| formula | space group | case | method | remark | net magnetization [μB per atom] |
|---|---|---|---|---|---|
| FeRu2In | R-3m, rhombohedral | - | LDA | - | 0.00 |
| MnCoP4 | P2/m, monoclinic | - | r2SCAN | - | 0.16 |
| Co3Cd2B2 | Cmmm | - | HSE06 | - | 0.58 |
| AlB2-type chromium diboride | P6/mmm, hexagonal | - | HSE06 | - | 0.77 |
| ScMnRhPt | F-43m, cubic | - | rMS-RPBEl | - | 1.19 |
| MoNi2 | Fd-3m, cubic | at the lattice parameters of NbNi2 | r²SCAN+rVV10 | - | 0.57 |
| SrLaCo2N2 | P-4m2, tetragonal | at the lattice parameters of SrLaRh2N2 | TPSS | - | 0.50 |
| RbFeIrAs2 | I-4m2, tetragonal | - | LDA | - | 0.07 |
| MnNi5 | Cmmm, orthorhombic | +1.12% shear deformation between [100] and [010] | HSE06 | - | 1.33 |
| Mn3Al | Fm-3m | - | OFR2 | not the ground state | 1.00 |
| HfZr2VN4 | I4/mmm, tetragonal | at the lattice parameters of HfZr2NbN4 | r2SCAN | - | 0.26 |
| FePt2In | P4/mmm | - | HISS | not the ground state | 0.92 |